| Crystal | Theory | Remark | In_Ir–V_Ir pair migration barrier along [1-10] [eV] | In_Ir–V_Ir pair migration barrier along [33-2] [eV] |
|---|---|---|---|---|
| In diffusion along the Σ11 symmetric tilt grain boundary of fcc Ir with boundary plane (113) and tilt axis [1-10] | RPBE | the same calculation in r2SCAN missed its lab check | 2.03 | 2.87 |